First-principles data

HfTi3Mn2 [P4/mmm] / HISS / density of states within about 0.4 eV of the Fermi level: 0.574 states/eV per atom